Simulation summary

## a-InGaZnO4, Zn atom (with a share of the trapped electrons; neighbours O at 2.05, 2.07 and 2.09 Å; nearest metal Ga at 2.49 Å; 3.54 Å from the defect) at an O vacancy (charge 0; the missing O was bonded to 2 Ga and 1 Zn; nearest metals Ga at 2.3 Å, Zn at 2.7 Å, Ga at 3.1 Å, Ga at 3.2 Å and Zn at 3.5 Å)
HSE06 on r2SCAN geometries results
remark: such values missed their lab check; a learned potential made the glass; includes a lasting rearrangement of the glass; the sign means little, as η is near 1
quadrupole coupling C_Q of ⁶⁷Zn: -22.1 MHz
field-gradient asymmetry η: 0.91